First-principles data

At the rev-vdW-DF2 level, the band of the torsion of OH bonded to Si (mixed with the bend of OH bonded to Si and Ta; torsion of OH bonded to Ta; the lower in wavenumber of 2 such; 2 modes per cell) at the reacting site before the step Ta-O-H* + HfCl4 → Ta-O-HfCl3* + HCl (earlier: TaCl5 binds at O-H and loses Cl as HCl, then H2O replaces the grafted group's Cl with OH, releasing HCl (four times)) on α-cristobalite SiO2(101) with 4.9 single silanols per nm² (1.6 nm² cell) (remark: not checked against measurements; less sure, as it couples to atoms that were held) shows an IR band intensity per simulation cell (electric field along the surface normal) of 9.4 km/mol. At the DFT-PBEsol level, the band of the rock of CH3 bonded to N (the highest in wavenumber of 3 such; 3 modes per cell) at the reacting site after the step HfCp(NMe2)3 → Hf(C5H5)(NMe2)2* + NMe2* on p(2×2) buckled-dimer reconstruction of clean Si(100) (1.2 nm² surface cell) (remark: not checked against measurements; the product may have lower forms) shows an IR band intensity per simulation cell (electric field along the surface normal) of 9.1 km/mol.